DFT results

Task: estimate the r2SCAN result for a neutral niobium antisite on the iridium site (NbIr) in Ta₂NbIr [#131] (32-atom supercell).
Answer: mean outward shift of the defect site's first shell of neighbours 0.017 Å and largest shift of a host atom 0.022 Å

Task: estimate the SevenNet-l3i5 (machine-learned potential) result for the (11-20) surface of K2CuCoH6 [P-3m1] (11.1 Å film).
Answer: surface energy 0.3 J/m²

Task: estimate the SevenNet-l3i5 (machine-learned potential) result for VCr3Ru4 [Im-3m].
Answer: formation energy -0.1 eV per atom

Task: estimate the LDA result for neutral interstitial selenium (Seᵢ) in Cd₅Zn₃Se₂Te₆ [#160] (48-atom supercell).
Answer: theoretical widest gap near the Fermi level 0.260 eV and theoretical gap between filled and empty levels 0.260 eV

Task: estimate the r2SCAN result for a neutral vacancy on the ruthenium sublattice (VRu) (site 2 of 2) in Ru₃CoRh₂Al₆ [#65] (pure-element reservoirs, 36-atom supercell) (remark: doubtful).
Answer: formation energy 2.1 eV

Task: estimate the optB86b-vdW result for the (111) face of delta-chromium (6.8 Å thick).
Answer: work function 4.2 eV
As measured, Cr (bcc, Im-3m) has a work function of 4.6 eV.

Task: estimate the LDA (VWN) result for Co2Pt2PdNi [P4mm].
Answer: density of states within about 0.4 eV of the Fermi level 1.302 states/eV per atom, spin polarisation near the Fermi level -45.99 % and largest spin moment on one atom 1.867 μB

Q: What does r2SCAN give for CrFeSb4 [P2/m]?
A: The lattice constant a is 5.898 Å, the lattice constant b is 3.337 Å, the lattice constant c is 6.751 Å, the density is 7.435 g/cm³, the mean distance to the nearest neighbour is 2.605 Å and the β of the conventional cell is 90.38 °.